InAlS3 (Cm), -1% uniaxial strain along [010] | DFT-LDA | electron band mass: 0.40 m₀
zinkosite (zinc sulfate), under biaxial strain of -3% in the (100) plane, other dimensions fixed | DFT (PBE) | calculated min. direct gap: 4.140 eV
In2GaAlO6 (Cm, monoclinic) | r2SCAN+rVV10 | electron band mass: 0.26 m₀
AgBiNH (R3m) | rev-vdW-DF2 | electron band mass: 0.39 m₀
ScLuAl2O6 (P4/mmm, tetragonal) | SevenNet-0 (machine-learned potential) | lowest zone-center optical phonon frequency (negative if imaginary): -330.0 cm^-1
GeSi7 (R3, rhombohedral), (0001)-plane biaxial strain: -0.5% | r2SCAN meta-GGA (remark: doubtful) | electronic density of states near the Fermi level (within about 0.2 eV): 0.078 states/eV per atom
Ca6N2PSb (P4/mmm) | mBJ | calculated min. direct gap: 1.216 eV
CdZn2Te3 (I-4m2, tetragonal) | HSEsol | calculated band-gap energy: 1.9 eV